Simulation summary

1. O DB with two Al back bonds near the amorphous Al$_{2}$O$_{3}$/monolayer MoS$_{2}$ interface, 1.8 Å into the amorphous Al2O3 from interface 1: TASK (remark: one site in one model; shallow levels aren't counted) stable charge across the gap of monolayer MoS2 -1 e
2. amorphous InGaZnO4 of low density (4.75 g/cm³), O atom (bonded to 1 In and 2 Ga at 1.83 to 2.12 Å), defect-free, quenched sample 2: HSE06 on r2SCAN geometries (remark: such values missed their lab check; a learned potential made the glass) quadrupole coupling C_Q of ¹⁷O 5.07 MHz
3. missing O atom with 2 Cl atoms added, near the boundary of amorphous SiO$_{2}$ on amorphous InGaZnO$_{4}$, 0.8 Å into the amorphous InGaZnO4 from interface 1: HSE06 (remark: one site in one model; includes a wider rearrangement of the stack; not checked against measurements) binding energy (positive if bound) relative to 2 free Cl atoms (charge 0 before and after) 5.71 eV
4. aqueous half-reaction [Cu(NH3)3(H2O)2]²⁺ + e⁻ ⇌ [Cu(NH3)3]⁺ + 2 H2O: ωB97M-V/SMD//B3LYP-D4 with no outer waters and a literature proton hydration energy (remark: this method missed its lab check; the method's mean absolute error on like measurements is 0.49 V) standard reduction potential vs SHE 0.54 V